Ta1 V5 W6, (001) film, ~13 Å thick ({110} of the parent cubic lattice), outermost V replaced by Nb / DFT-PBEsol / average DOS within approximately ±0.2 eV of the Fermi level: 0.776 states/eV per atom